Computed values

DFT-PBEsol run on CuInW2O8 (C2/c), +1% biaxial strain in the (001) plane (remark: doubtful) finished: distance from copper to the closest atom in its first coordination shell = 2.030 Å
SevenNet-0 (machine-learned potential) run on Zn₅CuO₆ (P3m1, #156), [112̄0], [0001] shear strain component = +0.75% finished: strain-induced change in total energy = 0.064 meV atom⁻¹, τ_shear = 0.223 GPa
DFT-r2SCAN run on NbV₂TiO₈ (Pm, #6) finished: total magnetic moment per atom = 0.2 μB per atom
PBE+D3(BJ) run on Sn₂PbBaF₈, atomically thin sheet, +3% equibiaxial in-plane strain finished: strain-induced change in total energy = 9.082 meV atom⁻¹, average in-plane stress (tensile positive) = 1.628 N/m
DFT-PBEsol run on NbHf (C2/m, #12) finished: density of states within about 0.2 eV of the Fermi energy = 1.305 states/eV per atom
DFT-PBE run on Al₂Cu₅Pt (R3̄m, #166) finished: enthalpy of formation = -0.3 eV atom⁻¹
PET-MAD-S 1.6 (machine-learned potential) run on Ga₃N₂P (P3m1, #156) finished: enthalpy of formation = -0.4 eV atom⁻¹
revPBE run on Ti₂SrBaO₆ (P4/mmm, #123), +2.4% biaxial strain parallel to (100), zero out-of-plane strain finished: CBM effective mass = 0.64 mₑ
DFT (LDA) run on rock-salt InN (Fm-3m), +1.5% uniaxial strain along [001], other dimensions held (remark: doubtful: the result may owe much to the strain of another method's geometry) finished: density of states within about 0.2 eV of the Fermi energy = 0.060 states/eV per atom
PET-OMat-S (machine-learned potential) run on AlGa₃In₂P₆ (Cm, #8) finished: bulk elastic modulus = 70 GPa
PBE+D3(BJ) run on SnInAu (I4mm, #107) finished: computed E_gap = 0.0 eV
PET-OMat-S (machine-learned potential) run on ReC₂ (P6₃/mmc, #194) finished: lowest ω_opt(Γ) (< 0 if imaginary) = -88.51 1/cm
MACE-MPA-0 (machine-learned potential) run on AlCdHf₄C₂ (P6̄m2, #187) finished: enthalpy of formation = -0.7 eV atom⁻¹
DFT (LDA) run on NiRu₂ (Cmme, #67), in the Fe₂Ni lattice finished: density of states within about 0.2 eV of the Fermi energy = 1.521 states/eV per atom
HSE06@PBE run on Sn₂NBr, atomically thin sheet finished: conduction band minimum below the vacuum level = 4.6 eV
optB88-vdW run on Al₂CoMn (P4/mmm, #123) finished: total magnetic moment per atom = 0.4 μB per atom